Computed values

* NH-terminated TiN(111) (1 ML of NH on the sites of the next N layer), Si atom (in C4H12NSi; bonded to 2 H and N, and to N of the surface) of the adsorbed product of the step N-H* + SiH2(NEt2)2 → N-SiH2(NEt2)* + HNEt2, coverage 1.08 per nm²: RPBE ΔSCF on r2SCAN+rVV10 geometries (remark: not checked against measurements; an idealized termination; the product may have lower forms; the hole is probably overscreened in this small cell) core-level Si 2p3/2 binding-energy shift (relative to Si bonded to 2 H and 2 N in gaseous SiH2(NEt2)2, after adding the adsorbate-free surface's work function) -2.51 eV
* bare (010)-oriented β-Ga2O3 surface, Cl atom (bonded to 2 Ga of the surface) of reacted SiH2Cl2 (split into SiH2 (on O) and 2 × Cl (on Ga)), coverage 0.73 per nm²: PBEsol ΔSCF on r2SCAN+rVV10 geometries (remark: its lab check passed, but had no case like this; the surface is metastable, as it has a lower form; other products may be lower) core-level Cl 2p3/2 binding energy (from the vacuum level of the adsorbate-free surface, calibrated to one measured line) 205.53 eV